crystal  functional  remark  migration energy of the W–vacancy pair on Mo sites along [-111] [eV]  migration energy of the W–vacancy pair on Mo sites along [2-57] [eV]  diffusion barrier of the W interstitial or interstitialcy along [-111] [eV]  diffusion barrier of the W interstitial or interstitialcy along [2-57] [eV]
W GB diffusion, Σ13 (431)[-111] symmetric tilt boundary in bcc Mo  DFT (PBEsol)  the same calculation in r2SCAN missed its lab check  1.14  1.14  1.33  1.33